Fe2CaO4 (P2_1) / r²SCAN+U / volume: 13.9 Å³ per atom